Task: estimate the HSE06+D3(BJ) result for LiRbS [No. 129].
Answer: computed E<sub>gap</sub> 4.04 eV